formula	system	theory	highest occupied orbital energy (1 Å apart) [eV]	highest occupied orbital energy (1.1 Å apart) [eV]	highest occupied orbital energy (1.2 Å apart) [eV]	highest occupied orbital energy (1.3 Å apart) [eV]	highest occupied orbital energy (1.4 Å apart) [eV]	highest occupied orbital energy (1.5 Å apart) [eV]
isolated Re⁰–Ir⁰ atom pair	lowest electronic state found	scalar-relativistic r2SCAN	-4.24	-4.47	-4.18	-3.55	-3.60	-3.65